Simulation summary

| crystal | symmetry | method | remark | result |
|---|---|---|---|---|
| ZrTaC | C2/m | r2SCAN | elastically unstable | second-order elastic constant C11 335 GPa; second-order elastic constant C12 113 GPa; second-order elastic constant C13 118 GPa; second-order elastic constant C22 401 GPa; second-order elastic constant C23 48.0 GPa; second-order elastic constant C33 371 GPa |
| V3Ni12Al | P-6m2 | r2SCAN | - | second-order elastic constant C11 378 GPa; second-order elastic constant C12 167 GPa; second-order elastic constant C13 134 GPa; second-order elastic constant C33 420 GPa; second-order elastic constant C44 85.9 GPa |